Calculations on cubic K (potassium) in Im-3m, #229 with WC yield a density of states within about 0.2 eV of the Fermi level of 0.727 states/eV per atom and a mean Fermi velocity of 8.382 10⁵ m/s. With optB88-vdW, we obtain for the (010) surface of TaNb in Cmmm (4.6 Å film) a density of states within about 0.2 eV of the Fermi level of 1.330 states/eV per atom.